Simulation summary

With binary-encounter-Bethe (BEB) theory on G0W0 levels//ωB97X-D3(BJ), we obtain for gaseous GeMe3(NHtBu) (name: (tert-butylamino)trimethylgermane) (remark: this method missed its lab check) a peak total electron-impact ionization cross section of 28.0 Å².